Simulation summary

- CuAuGaAlTe4 (I-4), temperature: 600, bands: hse06, carriers: holes, doping: 19: AMSET without the carriers' screening of phonons (r2SCAN's bands fitted to HSE06's, with spin-orbit coupling) Seebeck coefficient calculated with AMSET at 600 K and a hole concentration of 10¹⁹ cm⁻³ 365 μV K⁻¹, AMSET-calculated p-type power factor maximized over carrier concentration at 600 K 23.4 μW/(cm K²), p-type PF_max (AMSET, best axis, 600 K) 23.8 μW/(cm K²), AMSET peak σS² along the most favorable axis divided by σS² along the least favorable axis at equal p-type doping and 600 K 1.1, peak p-type ZT at 600 K with an assumed lattice thermal conductivity 0.84